Calculations on In2AuTi (P4/mmm) with MACE-MPA-0 (machine-learned potential) yield an elastic constant C44 of 42.04 GPa, a Poisson's ratio (Voigt–Reuss–Hill average) of 0.320, an isotropic aggregate V_P of 3.691 km s⁻¹, a shear sound speed (polycrystalline) of 1.900 km s⁻¹ and a Debye characteristic temperature from elastic data of 235.3 K. With EAM (force field), we obtain for AgAl5 (P4/mmm) an elastic constant C44 of 32.01 GPa, a Poisson's ratio (Voigt–Reuss–Hill average) of 0.357, an isotropic aggregate V_P of 5.537 km s⁻¹, a shear sound speed (polycrystalline) of 2.612 km s⁻¹ and a Debye characteristic temperature from elastic data of 342.8 K. With GGA-PBEsol, we obtain for MgScPdNi (F-43m) an elastic constant C44 of 53.89 GPa, a Poisson's ratio (Voigt–Reuss–Hill average) of 0.358, an isotropic aggregate V_P of 5.029 km s⁻¹, a shear sound speed (polycrystalline) of 2.367 km s⁻¹ and a Debye characteristic temperature from elastic data of 317.7 K. With LDA, we obtain for CdKRbTe (F-43m) an elastic constant C44 of 14.87 GPa, a Poisson's ratio (Voigt–Reuss–Hill average) of 0.273, an isotropic aggregate V_P of 2.724 km s⁻¹, a shear sound speed (polycrystalline) of 1.523 km s⁻¹ and a Debye characteristic temperature from elastic data of 155.6 K.